First-principles data

Crystal & Space group & System & Theory & Remark & Result & observed \\
\hline
zinc silicon nitride (ZnSiN$_{2}$) & R$\bar{3}$m & +1.5% [0001] uniaxial strain & PBEsol on HSE06 bands + spin-orbit coupling & doubtful & electron mobility at 300 K (mean over directions) 110.7 cm²/(V s); electron mobility at 300 K (along the stress) 123.2 cm²/(V s); electron mobility at 300 K (across the stress, on average) 104.5 cm²/(V s) & - \\
Ag4 Au4 Ge1 & I4/mmm & - & DFT-PBEsol & - & formation energy -0.01 eV/atom & - \\
Al5 Pt1 Ti1 & P4/mmm & - & PET-OMAD-S (machine-learned potential) & - & bulk modulus 114 GPa & - \\
TiS & P63/mmc & - & AM05 & - & formation energy -1.50 eV/atom & formation enthalpy = -65 kcal/mol (298 K) \\
Ga1 Ir1 Mo4 Nb2 & Pm & - & PET-OMAD-S (machine-learned potential) & - & formation energy -0.23 eV/atom & - \\
As1 B5 N3 P1 & Imm2 & - & DFT-r2SCAN & - & formation energy -0.37 eV/atom & - \\
Ga1 In2 N5 Y2 & R$\bar{3}$m & (10$\bar{1}$0) plane strained biaxially by -2.25% & DFT-HSE06 & - & calculated smallest direct gap 2.614 eV; energy relative to the unstrained cell 13.29 meV/atom; mean in-plane stress, positive in tension -8.008 GPa & - \\
Na4 P2 Ra1 & R$\bar{3}$m & -2% [1$\bar{1}$00] uniaxial strain & DFT-PBEsol & - & calculated band gap 0.68 eV & - \\